First-principles data

| formula | symmetry | system | method | result |
|---|---|---|---|---|
| Pt3AuB (platinum gold boride) | P-62m | - | DFT-r2SCAN | spin polarisation of the current, negative for the minority spin 0.0 %; lowest plasma frequency of any direction 4.55 eV; highest plasma frequency of any direction 6.92 eV; resistivity times mean free path 11.7 10⁻¹⁶ Ω m²; resistivity times mean free path, along the best axis 7.2 10⁻¹⁶ Ω m²; resistivity times mean free path, along the worst axis 16.8 10⁻¹⁶ Ω m² |
| intermetallic LiPt2Al | I4/mmm | - | DFT-r2SCAN | magnetic moment 0.00 μB per atom |
| NaSnSb (sodium tin antimonide) | P63mc | temperature: 300 | PET-MAD, anharmonic (SCPH) (on a structure that the potential relaxed and DFT didn't) | lowest static frequency in the superlattice at 300 K by SCPH in a learned potential 6 cm⁻¹; static frequency of the softest mode that doubles the cell at 300 K by SCPH in a learned potential 6 cm⁻¹; anharmonicity σ at 300 K by SCPH in a learned potential 0.28; vibrational free energy at 300 K by SCPH in a learned potential -66.3 meV per atom |
| WMo2Se2S4 | P3m1 | - | r²SCAN+D4 | hole mass in the lightest direction 0.57 mₑ; hole mass in the heaviest direction 4.42 mₑ; holes' distance to the next band at their edge 0.93 eV; mean hole mass within the layers 0.57 mₑ |
| NaGeP | P63mc | - | r²SCAN+rVV10 | lowest optical vibration 54 cm⁻¹; highest vibration at Γ, with the longitudinal shift 378 cm⁻¹; frequency of Na in step with its own copies 140 cm⁻¹ |
| TiP | P-6m2 | - | DFT-r2SCAN | magnetic moment 0.42 μB per atom |
| ThB12 (thorium dodecaboride) | Fm-3m | - | DFT-r2SCAN | shear modulus 219.2 GPa; Young's modulus 501 GPa |
| LiLaTa2O7 (lithium lanthanum tantalum oxide) | I-4m2 | - | DFT-r2SCAN | electronic permittivity by r2SCAN 4.05 |